First-principles data

Crystal & Symmetry & System & Functional & Softest optical mode frequency at q = 0 (negative if unstable) [cm^-1] \\
\hline
intermetallic Pd$_{3}$Fe & I4/mmm & - & MEAM (force field) & 127.4 \\
Ba$_{2}$TiNbO$_{6}$ (barium titanium niobium oxide) & P4/mmm & - & SevenNet-l3i5 (machine-learned potential) & -85.57 \\
BiVO$_{4}$ (bismuth vanadium oxide) & Cmmm & fixed BiNbO$_{4}$ cell & PBE & -470.6 \\
CdZn$_{3}$O$_{4}$ (cadmium zinc oxide) & P3m1 & - & PBEsol & 43.38 \\